Computed values

Compound  Case  Functional  Remark  Result
In-Zn-O in the amorphous phase (In:Zn at. ratio 1:3)  Zn atom (bonded to 4 O; 3.92 Å from the defect) at an O vacancy with one H 2.1 Å away (charge -1; as H on metal; the missing O was bonded to 2 In and 2 Zn; the metals nearest to the vacant site are Zn at 1.7 Å, In at 2.0 Å, Zn at 2.3 Å, In at 2.6 Å and Zn at 2.6 Å)  r2SCAN meta-GGA  such values missed their lab check; a learned potential made the glass; it may ionize in a larger cell; metals trap two of the electrons, and in HSE06 such forms are almost never as stable as charge +1  ⁶⁷Zn NMR quadrupolar coupling parameter C_Q -28.3 MHz; quadrupole asymmetry parameter η 0.53
In-Zn-O in the amorphous phase (In:Zn at. ratio 1:5)  Zn atom (bonded to 4 O; 3.70 Å from the defect) (the higher in coupling of 2 such) at an O vacancy with one H 2.3 Å away (charge -1; as H on metal; the missing O was bonded to 1 In and 4 Zn; the metals nearest to the vacant site are Zn at 1.5 Å, Zn at 1.7 Å, Zn at 2.0 Å, Zn at 2.4 Å and In at 2.4 Å)  r2SCAN meta-GGA  such values missed their lab check; a learned potential made the glass; it may ionize in a larger cell; metals trap two of the electrons, and in HSE06 such forms are almost never as stable as charge +1  ⁶⁷Zn NMR quadrupolar coupling parameter C_Q 23.1 MHz; quadrupole asymmetry parameter η 0.76
In-Zn-O in the amorphous phase (In:Zn at. ratio 1:2)  Zn atom (bonded to 4 O; 3.60 Å from the defect) at interstitial H (charge -1; as H on metal; nearest metals Zn at 1.8 Å, In at 2.0 Å, In at 2.1 Å, Zn at 2.9 Å and Zn at 2.9 Å)  HSE06 on r2SCAN geometries  such values missed their lab check; a learned potential made the glass; usually not the lowest form at this charge; includes a lasting rearrangement of the glass  ⁶⁷Zn NMR quadrupolar coupling parameter C_Q 28.5 MHz
amorphous In-Ga-Zn oxide (In:Ga:Zn = 1:3:6)  Zn atom (bonded to 4 O; 2.77 Å from the defect) at interstitial H (charge +1; as a hydroxyl; nearest metals Zn at 2.2 Å, Zn at 2.4 Å, Ga at 2.4 Å, In at 2.7 Å and Zn at 2.8 Å)  LAK on r2SCAN geometries  such values missed their lab check; a learned potential made the glass  ⁶⁷Zn NMR quadrupolar coupling parameter C_Q -15.4 MHz
Ga-Zn-O in the amorphous phase (Ga:Zn at. ratio 1:2)  Zn atom (bonded to 4 O at 1.90 to 2.08 Å), sample 6, generated by quenching, no defect introduced  HSE06 on r2SCAN geometries  such values missed their lab check; a learned potential made the glass  ⁶⁷Zn NMR quadrupolar coupling parameter C_Q 23.9 MHz
amorphous Ga-Zn oxide (Ga:Zn = 2:1)  Zn atom (bonded to 4 O; 3.87 Å from the defect) at an O vacancy holding one H (charge -1; as H on metal; the missing O was bonded to 3 Ga; nearest metals Ga at 1.2 Å, Ga at 1.8 Å, Ga at 2.8 Å, Ga at 2.9 Å and Zn at 3.5 Å)  HSE06 on r2SCAN geometries  such values missed their lab check; a learned potential made the glass; metals trap two of the electrons  ⁶⁷Zn NMR quadrupolar coupling parameter C_Q -23.6 MHz
In-Zn-O in the amorphous phase (In:Zn at. ratio 1:1)  Zn atom (bonded to 4 O; 3.72 Å from the defect) at an O vacancy holding two H (charge +2; as one H on metal and a hydroxyl; the missing O was bonded to 3 In and 1 Zn; nearest metals Zn at 1.8 Å, In at 2.2 Å, In at 2.3 Å, In at 2.8 Å and In at 3.0 Å)  HSE06 on r2SCAN geometries  such values missed their lab check; a learned potential made the glass  ⁶⁷Zn NMR quadrupolar coupling parameter C_Q -27.0 MHz
amorphous phase of In-Ga-Zn-O with 2:1:3 cation stoichiometry  Zn atom (bonded to 5 O at 1.92 to 2.50 Å), sample 5, generated by quenching, no defect introduced  r2SCAN meta-GGA  such values missed their lab check; a learned potential made the glass  ⁶⁷Zn NMR quadrupolar coupling parameter C_Q 12.0 MHz; quadrupole asymmetry parameter η 0.62